Computed values

AlP₂Sb (space group R3m, #160) by DFT-PBE => volume per atom 26.8 Å³ per atom
InGaZnO4 (space group R3m), -0.5% uniaxial strain along [0001] by PET-OMat-S (machine-learned potential) => volume per atom 12.2 Å³ per atom